First-principles data

* otherwise H-terminated Si(001)-(2×1), reaction SiHCl3(g) → SiHCl2* + Cl* (dissociative adsorption) at neighbouring atoms of two dimers in one row (bare Ge and bare Ge), cell cross-section 2.36 nm² parallel to the surface: rev-vdW-DF2//r2SCAN+rVV10 (remark: not checked against measurements) adsorption energy before reaction (negative if bound) -0.41 eV, reaction energy (from the separated reactants to the product) -1.87 eV
* intermetallic IrAl (Pm-3m), F bound to the Al vacancy, 8 Ir and 6 Al around the fluorine atom: r2SCAN (remark: the real crystal is probably full of vacancies, unlike this ideal one) vibrational energy ħω of F in the fixed host (lowest of three modes) 27 meV, vibrational energy ħω of F in the fixed host (middle of three modes) 27 meV, vibrational energy ħω of F in the fixed host (highest of three modes) 27 meV
* NiH + O channel of gas-phase Ni(O)H dissociation: B2GP-PLYP-D3(BJ)//ωB97X-D3(BJ) (remark: not checked against measurements; a ground state's spin is unsure; spin-contaminated) bond dissociation energy at 0 K 3.12 eV
* HF adsorbed on Ni-terminated δ-Ni2Si(100) (axes b < a < c): detailed balance with unit sticking on optB88-vdW//rev-vdW-DF2 (remark: the same calculation in rev-vdW-DF2 missed its lab check on binding energies) log10 of the desorption rate constant in s⁻¹ (200 °C) 11.4, log10 of the desorption rate constant in s⁻¹ (300 °C) 11.8, log10 of the desorption rate constant in s⁻¹ (400 °C) 12.1